DFT results

| Formula | System | Method | Remark | ¹¹⁵In nuclear quadrupole coupling constant (C_Q) [MHz] | Electric-field-gradient (EFG) asymmetry η |
|---|---|---|---|---|---|
| amorphous indium-gallium oxide (2:1 In:Ga) | In atom (bonded to 6 O; 2.71 Å from the defect) at interstitial H (charge -1; as a hydroxyl; nearest metals Ga at 2.4 Å, In at 2.5 Å, In at 2.7 Å, In at 2.7 Å and In at 2.8 Å) | r2SCAN meta-GGA | such values missed their lab check, which had only other elements; a learned potential made the glass; metals trap two of the electrons, and in HSE06 such forms are almost never as stable as charge +1 | -107 | 0.63 |